Simulation summary

Calculations on Hf/N-terminated HfN(100) with adsorbed Hf(NH)F2 with rev-vdW-DF2 yield a N-H bond length within the adsorbate of 1.02 Å.